DFT results

When C6H8N4O6S2 (C2/c) is calculated with r2SCAN+rVV10, the electrons per atom (filled shells, C 2p) is 2.8, the band centre from the valence band top (filled shells, C 2p) is -5.23 eV, the electrons per atom (filled shells, H 1s) is 0.6, the band centre from the valence band top (filled shells, H 1s) is -7.75 eV, the electrons per atom (filled shells, O 2p) is 4.9 and the band centre from the valence band top (filled shells, O 2p) is -3.09 eV.